Computed values

With r²SCAN on r²SCAN+rVV10 geometries, we obtain for a polar o-phase (Pca21) ZrO2 (110) film with 8 layers of metal ions and vacuum on both sides (c as the polar axis, uptake of 1 NH3 per surface in a 37 Å² cell) (remark: not checked against measurements; sensitive to the arrangement of H) an absolute value of the vacuum-level discontinuity across the film of 0.00 eV.
With r²SCAN+rVV10, we obtain for a slab model of the tetragonal HfO2 (101) surface (P42/nmc, free-standing, 5 cation layers) (hkl in the 3.6 × 3.6 × 5.2 Å cell setting, 1 HCl/45 Å² adsorbed on each face) (remark: not checked against measurements; sensitive to the arrangement of H) an absolute value of the vacuum-level discontinuity across the film of 0.00 eV and a ΔIP vs. bare film (bulk VBM reference, mean of both surfaces) of 0.45 eV.